Calculations on InAl2PSb2 in Imm2 with PBEsol yield a volume per atom of 27.6 Å³/atom.